DFT results

Q: What does DFT (r2SCAN) give for FeSi2 (Cmce)?
A: The minimal coincident interface area (MCIA) with Si(001) at 2% tolerance is 59 Å² and the ε_misfit on Si(001) (best simple lattice match) is 0.7 %.

Q: What does DFT (r2SCAN) give for OsSi₂ (osmium silicide) (Cmce, No. 64)?
A: The minimal coincident interface area (MCIA) with Si(001) at 2% tolerance is 133 Å² and the ε_misfit on Si(001) (best simple lattice match) is 6.4 %.

Task: estimate the r2SCAN+rVV10 result for alpha-NaFeO2-type SrHfN2 (R-3m).
Answer: minimal coincident interface area (MCIA) with Si(001) at 2% tolerance 177 Å² and ε_misfit on Si(001) (best simple lattice match) 15.4 %

Q: What does DFT (r2SCAN) give for Ga2Si2O7 (C2/c)?
A: The minimal coincident interface area (MCIA) with Si(001) at 2% tolerance is 163 Å² and the ε_misfit on Si(001) (best simple lattice match) is 9.9 %.

Q: What does r2SCAN+rVV10 give for orthorhombic ZnGeN₂?
A: The minimal coincident interface area (MCIA) with Si(001) at 2% tolerance is 89 Å² and the ε_misfit on Si(001) (best simple lattice match) is 4.4 %.